Calculated properties

Formula & Case & Functional & Remark & Result \\
\hline
C on O's site with added H near the interface of amorphous SiO2 on amorphous InGaZnO4 & 2.2 Å into the amorphous InGaZnO4 from interface 2 & TASK & one site in one model; one charge is only metastable; the glass itself may hold the carrier; the passivant doesn't stay bonded at the defect; includes a wider rearrangement of the stack; an unsure charge correction; the same calculation in HSE06 missed its lab check & thermodynamic charge-state transition energy (+5/+4) measured from the valence band top of amorphous InGaZnO4 3.04 eV \\
Ga vacancy containing extra H near the interface of amorphous HfO2 on amorphous InGaZnO4 & 1.0 Å from interface 1 on the amorphous InGaZnO4 side & hybrid DFT (HSE06) & one site in one model; the glass itself may hold the carrier; the defect moves or rebonds away from this site; includes a wider rearrangement of the stack; this method missed its lab check & thermodynamic charge-state transition energy (0/-2) measured from the valence band top of amorphous InGaZnO4 2.36 eV \\
Sn substituting for Ga, with H added, near the a-Al2O3/a-InGaZnO4 interface & 2.5 Å from interface 2 on the amorphous InGaZnO4 side & hybrid DFT (HSE06) & one site in one model; one charge is only metastable; includes a wider rearrangement of the stack; this method missed its lab check & thermodynamic charge-state transition energy (+2/+1) measured from the valence band top of amorphous InGaZnO4 3.87 eV \\